Computed values

rev-vdW-DF2//r2SCAN+rVV10 gives a neutral C atom on As's site in clean InAs(001) beta2(2x4) (2.96 nm² cell) (remark: r2SCAN+rVV10 missed its lab check; a carrier lies partly on the slab's underside; may include the trapping of the dopant's carrier) a segregation energy from the seventh atomic layer to the top atomic layer (negative if favourable) of 0.15 eV, a segregation energy from the seventh atomic layer to the third atomic layer (a fourfold site) (negative if favourable) of -0.09 eV, a segregation energy from the seventh atomic layer to the third atomic layer (a threefold site next to one anion) (negative if favourable) of 0.13 eV and a segregation energy from the seventh atomic layer to the fifth atomic layer (negative if favourable) of 0.01 eV.
r2SCAN + transition-state theory with a kT/h prefactor predicts that a Si dangling bond back-bonded to three O atoms near the interface of SiO2 on Si0.75Ge0.25(110) strained to Si (4.3 Å into the amorphous SiO2 from interface 2, total charge 0, reaction: Si-H → bare Si + H on a nearby anion) (remark: one path at one site in one model; the products have a lower arrangement; the same calculation in HSE06 missed its lab check) has a log10 of the zero-point-corrected reverse rate per second (at 125 °C) of 6.7 and a log10 of the zero-point-corrected reverse rate per second (at 400 °C) of 9.5.
PBEsol on HSE06 geometries gives C on O's site next to interstitial K in alpha-quartz SiO2 (space group P3221) (charge 0, spin 1/2, about C1 symmetry, nucleus: Si with 3 O at 1.60 to 1.64 Å and 1 C at 1.84 Å, 1.84 Å from the atom with the most spin) (remark: the isotropic part lacks core polarization) an isotropic ²⁹Si hyperfine coupling a of 37.1 MHz and an axial ²⁹Si hyperfine coupling b (A∥ = a + 2b) of -1.13 MHz.
harmonic transition-state theory on r2SCAN+rVV10//rev-vdW-DF2 predicts that the reaction Ru(hfac)* + O* → Ru* + CF3C(O)2CHC(CF3)O* on Ru(0001) (hfac: hexafluoroacetylacetonate) (remark: the same calculation in rev-vdW-DF2 missed its lab check on barriers; the saddle is only one stage's, and another may be higher; the barrier may be far too high, as the path may not begin at the reactant's lowest pose; DFT didn't follow the whole path) has a log10 of the forward rate constant in s⁻¹ (200 °C, per site at unit coverages) of -7.5, a log10 of the forward rate constant in s⁻¹ (300 °C, per site at unit coverages) of -4.0, a log10 of the forward rate constant in s⁻¹ (400 °C, per site at unit coverages) of -1.5 and a log10 of the backward rate constant in s⁻¹ (300 °C, per site at unit coverages) of 7.0.
LAK on r2SCAN geometries gives an O atom (bonded to 1 In, 1 Ga and 1 Zn; 2.67 Å from the defect) at an O vacancy holding one H (charge +1; as H on metal; the missing O was bonded to 1 In, 2 Ga and 1 Zn; nearest metals Ga at 1.8 Å, Zn at 2.2 Å, In at 2.4 Å, Ga at 3.1 Å and Zn at 3.5 Å) in amorphous InGaZnO_x (In/Ga/Zn molar ratio 2/3/1) (remark: such values missed their lab check; a learned potential made the glass; includes a lasting rearrangement of the glass) a quadrupole coupling C_Q of ¹⁷O of 4.94 MHz.
r2SCAN+rVV10//rev-vdW-DF2 predicts that CH3CH2CH2* → CH3CH2CH* + H* on the Al-terminated D0₂₃ ZrAl3(110) surface (remark: not checked against measurements) has a reaction energy (each species adsorbed separately) of -0.16 eV.
r²SCAN predicts that interstitial Ga at the 90° Shockley partial in Si (space group Fd-3m) (Burgers vector 1/6⟨112⟩, line along ⟨110⟩, glide plane (111), core structure: glide set, with the single-period reconstruction, one defect per 15.4 Å of line) (remark: this method missed its lab check; the clean core has a lower form, which was corrected for) has a binding energy to the dislocation (positive if they attract, Fermi level at mid-gap, charge 0 at the core and +1 in the bulk) of 1.02 eV and a binding energy to the dislocation (positive if they attract, charge +1) of 0.90 eV.
rev-vdW-DF2 gives the reaction AlH(acac)* → AlH* + acac* on Al/Cu-terminated θ-CuAl2(101) (acac: acetylacetonate) (remark: this method missed its lab check) an activation barrier from the adsorbed reactant of 1.31 eV.
harmonic transition-state theory on r2SCAN+rVV10//rev-vdW-DF2 predicts that the reaction Co(CO)4* → Co(CO)3* + CO* on Co/Si-terminated CoSi(100) precovered with 12.8 H per nm² (1.17 nm² cell) (remark: the same calculation in rev-vdW-DF2 missed its lab check on clean surfaces' barriers; the slab's lower magnetic state isn't used; may be too fast, as any rise to the separated fragments isn't counted; further bonds break past the saddle) has a log10 of the reaction probability per collision from the gas (300 °C, if the layer doesn't block it) of 0.0.
HSE06 predicts that oxygen vacancy (V_O) in a-In2O3 (mean over 14 sites with 3 In around the O site, Fermi level at the conduction band minimum, against ½O2) (remark: a learned potential made the glass; not checked against measurements) has a formation energy (charge +2) of 1.79 eV.
PBEsol predicts that the band of the symmetric N-H stretch of weakly hydrogen-bonded NH2 bonded to Si (one mode per cell) at the reacting site before the step N-HfCl(NH2)2* + NH3 → N-Hf(NH2)3* + HCl (earlier: HfCl4 binds at N-H and loses Cl as HCl, then NH3 replaces the grafted group's Cl with NH2, releasing HCl (twice)) on β-Si3N4(0001) functionalized with NH2 at 6.0/nm² and NH at 6.0/nm² (1.5 nm² cell) (remark: such values missed their lab check in r2SCAN+rVV10) has a harmonic wavenumber of 3382 cm-1.
rev-vdW-DF2 gives O at a subsurface interstitial site of Rh(111) (the most weakly bound atom of an adsorbed layer of 14.2 O atoms/nm² (8 per cell), with the others left on the surface, most stable site 2.15 to 4.3 Å deep) a height of O above the clean surface's top atoms of -2.73 Å, a distance from O to the nearest Rh of 1.89 Å, a distance from O to the nearest other O of the layer of 4.23 Å and a Bader charge of O of -0.80 e.
HISS predicts that a rhodium-for-hafnium substitution in hafnium zirconium oxide HfZrO4 (space group Pc, #7) (net spin 1 μB at charge -4 and 0 μB at charge -5, in a metastable form at charge -5) (remark: it has rearranged away from the named sites; one charge is never the lowest (negative U); the host also self-traps holes; such values missed their lab check) has an emission width at 0 K (hole capture at charge -5) of 0.50 eV.
r2SCAN on HSE06 geometries gives the sulfur-boron pair (S_C–B_C) in 4H-SiC (space group P6_3mc, #186) (4H polytype, charge 0, spin 1/2, on the hexagonal site of C and the quasi-cubic site of C, about C1 symmetry, nucleus: Si with 3 C at 1.84 Å and 1 S at 2.28 Å, with the most spin) (remark: probably depends on the cell's size; the isotropic part lacks core polarization) an isotropic ²⁹Si hyperfine coupling a of -55.6 MHz and an axial ²⁹Si hyperfine coupling b (A∥ = a + 2b) of -27.6 MHz.
PBEsol ΔSCF on r2SCAN+rVV10 geometries gives a Si atom (in BrSi; bonded to Br, and to 4 Mo of the surface) of reacted SiBr4 (split into BrSi (on Mo) and 3 × Br (on Mo)) on bare Mo(110) (coverage 0.89 per nm²) (remark: its lab check passed, but had no case like this; other products may be lower) a core-level Si 2p3/2 binding energy (from the Fermi level, calibrated to one measured line) of 99.25 eV.
RPBE//rev-vdW-DF2 gives the reaction N2* → 2 N* on Si-terminated tetragonal WSi2(112) precovered with 14.5 Si per nm² (1.24 nm² cell) (remark: not checked against measurements; the surface itself rearranges; the layer rearranges into a lower form than its reference; an adsorbed state may be short-lived; the search may have missed a lower arrangement of the layer) a reaction energy (each species adsorbed separately) of -2.40 eV.
r²SCAN gives an O atom (bonded to 3 In and 1 Ga; 3.38 Å from the defect) at an O vacancy holding one H (charge +1; as H on metal; the missing O was bonded to 1 Ga and 3 Zn; nearest metals Zn at 1.8 Å, Zn at 2.0 Å, Zn at 2.3 Å, Ga at 2.9 Å and Zn at 3.4 Å) in amorphous InGaZnO_x (In/Ga/Zn molar ratio 2/1/3) (remark: such values missed their lab check; a learned potential made the glass) a quadrupole coupling C_Q of ¹⁷O of -2.40 MHz and a field-gradient asymmetry η of 0.70.
rev-vdW-DF2//r2SCAN+rVV10 gives the ligand transfer F* + Al(CH3)3 → CH3* + AlF(CH3)2, which hands CH3 to a top Hf atom (originally bonded to 5 F and 3 O; already with 1 CH3 in place of as many F) on fluorinated monoclinic HfO2(-111), with 18.3 F per nm² (1.31 nm² cell) (remark: not checked against measurements; the starting surface has a lower form; the surface is metastable, as it has a lower form) an adsorption energy before reaction (negative if bound) of -0.64 eV and a reaction energy (from the separated reactants to the separated products, in the surface's lowest form found) of 0.58 eV.
RPBE gives a single W adatom at a close-packed step of Ir(100) (remark: the same calculation in r2SCAN+rVV10 missed its lab check on barriers; the adatom is metastable, as it's lower once it enters or rearranges the surface) a hopping barrier on the upper terrace of 1.589 eV, a hopping barrier along the step's foot of 1.186 eV, a barrier for descending the step by a hop, from its upper edge of 1.927 eV, a Ehrlich-Schwoebel barrier by a hop (descent saddle less terrace saddle) of 0.586 eV, a barrier for descending the step by exchange, from its upper edge of 1.023 eV and a Ehrlich-Schwoebel barrier by exchange (descent saddle less terrace saddle) of -0.319 eV.
r²SCAN gives a Ga atom (bonded to 4 O; 3.43 Å from the defect) at an O vacancy holding one H (charge -1; as H on metal; the missing O was bonded to 3 Ga; nearest metals Ga at 1.6 Å, Ga at 1.7 Å, Ga at 2.2 Å, Zn at 3.3 Å and Ga at 3.5 Å) in amorphous oxide of Ga and Zn in the atomic ratio 2:1 (remark: not checked against measurements; a learned potential made the glass; metals trap two of the electrons; without the cell's charged background, about 0.2 eV higher per unit of positive charge; with the core hole its sign may differ) an initial-state Ga 1s binding-energy shift (relative to its element's mean in the defect-free film) of -0.19 eV and an initial-state Ga 1s binding-energy shift (relative to the same atom without the defect) of 0.07 eV.
RPBE predicts that Pd at the Mo(110)/Ru(0001) coincidence interface (one solute atom per 1.05 nm², matched at 15:16 surface cells, rotated by 24.7°, Ru strained by 3% and 0.9%) (remark: the same calculation in r2SCAN missed its lab check; an idealized interface, with no sites tried inside the Ru) has a Rice-Wang change in the work of separation per solute atom (negative if embrittling) (solute on the Mo fracture surface) of -0.78 eV.
HSE06 gives F migration by the vacancy mechanism in wurtzite BeO (space group P63mc) (path: the lowest for long-range travel within one plane, on O's site, paired with a vacancy of O, charge +1) (remark: not checked against measurements) a migration barrier of 4.59 eV.
r²SCAN gives intergranular diffusion of N along the Σ5 (001) twist grain boundary of fcc Cu (remark: this method missed its lab check; may depend on the cell's width) a migration barrier of the interstitial N (along [310]) of 0.48 eV and a migration barrier of the interstitial N (along [-130]) of 0.49 eV.
DD-r2SCAN gives a silver-for-germanium substitution in rutile GeO2 (net spin 1 μB at charge 0 and 2 μB at charge -1) a mass-weighted displacement ΔQ between the charge states (0/-1) of 1.12 amu^½ Å and a largest displacement of an atom between the charge states (0/-1) of 0.09 Å.
rev-vdW-DF2 predicts that an ordered monolayer of the thiol C7H8S (R-SH → RS* + ½ H2, R = benzyl) on (110) face of bare tantalum (4.35 molecules per nm², 2 per cell) (remark: not checked against measurements) has a work function of the uncoated surface of 5.02 eV.
PBEsol on HSE06 geometries gives the nitrogen-silver pair (N_O–Ag_Zn) in wurtzite ZnO (charge 0, spin 1, about C1 symmetry, nucleus: Zn with 3 O at 1.95 to 1.98 Å and 1 N at 1.98 Å, 1.98 Å from the atom with the most spin) (remark: the ground state is unsure; the sign means little, as η is near 1) a quadrupole coupling eQVzz/h of ⁶⁷Zn of 5.42 MHz.
r²SCAN gives an O atom (bonded to 2 In and 2 Ga; 2.85 Å from the defect) at an O vacancy holding two H (charge +2; as one H on metal and a hydroxyl; the missing O was bonded to 2 In and 2 Ga; nearest metals Ga at 1.9 Å, In at 2.2 Å, In at 2.3 Å, Ga at 3.3 Å and Ga at 3.5 Å) in amorphous In-Ga oxide (In:Ga = 2:1) (remark: such values missed their lab check; a learned potential made the glass) a quadrupole coupling C_Q of ¹⁷O of -2.24 MHz and a field-gradient asymmetry η of 0.86.
r2SCAN+rVV10 on rescaled r2SCAN geometries predicts that an interstitial iodine atom in nickel silicide Ni3Si (space group Pm-3m, #221) (I takes a site of Si and pushes that atom out, under 1 bar each of HI and H2, if no compound forms) (remark: not checked against measurements; the lowest interstitial has a host atom off its site, which may take a high barrier to reach; the whole cell distorts with the interstitial, so it may depend much on the cell's size; the small cell strains the interstitial, raising its energy) has a log10 of the solubility in I atoms per host atom (100 °C) of -111.1, a log10 of the solubility in I atoms per host atom (400 °C) of -63.4 and a log10 of the solubility in I atoms per host atom (800 °C) of -41.2.
r²SCAN predicts that the hafnium-chlorine pair (Hf_Al–Cl_O) in corundum (Al2O3) (in its lowest form at each charge) (remark: not checked against measurements) has a relaxation volume (charge +1, Fermi level at the valence band top) of 22.1 Å³ and a relaxation volume (charge +1, Fermi level at the conduction band bottom) of 30.1 Å³.
r2SCAN molecular dynamics predicts that a recoiling O atom in Si2N2O (sinoite structure, axes c < b < a, bonded to 2 Si, 200-atom cell at 0 K, kicked about 3° off [100], 18° from pointing at a bonded neighbour, on a line that passes 0.5 Å from the Si atom 1.6 Å ahead, one trajectory after a recoil of 35.7 eV) has a closest O-Si approach in the cell of 1.06 Å and a closest Si-Si approach in the cell of 2.27 Å.
r2SCAN+rVV10//rev-vdW-DF2 gives the reaction Ti(N(CH3)2)Cl* → Ti(N(CH3)2)* + Cl* on Si/Ti-terminated C54-TiSi2(131) (axes a < b < c) (remark: this method puts whole depositions too far uphill) a reaction energy (each species adsorbed separately) of 1.14 eV.
r²SCAN predicts that the bcc Mo(110) / AlAu2-terminated P21/m AuAl(101) junction (listed from the bottom up, matched at 13:3 surface cells, strained by up to 1.7%, each crystal's close-packed rows turned from the last one's by 6°) (remark: an idealized interface; a layer is distorted or partly rebuilt; a lower structure may exist) has a net Bader charge per area of the lower Mo of 0.2 e/nm² and a net Bader charge per area of the upper AuAl of -0.2 e/nm².